Computed values

r2SCAN run on substitutional F at the O site in a-InGaZnO with In:Ga:Zn = 3:1:2, O site with d(O–Ga) = 1.85 Å, d(O–Zn) = 2.02, 2.05 Å and d(O–In) = 2.11 Å in the defect-free cell, εF at CBM, μ = ½E(F2) and ½E(O2) (remark: a learned potential made the glass; not checked against measurements; one site in one model) finished: ΔEf (charge +1) = -1.01 eV
rev-vdW-DF2 run on adsorbed NH2N species on the N-terminated (10-11) facet of ε-phase TaN (remark: this method missed its lab check) finished: formation energy with NH3(g) and H2(g) as reference states = -0.48 eV